First-principles data

Formula & Space group & Theory & Band centre from the valence band top (filled shells, Cl 3p) [eV] \\
\hline
UBr2Cl2 & C2/m & r2SCAN+rVV10 & -3.33 \\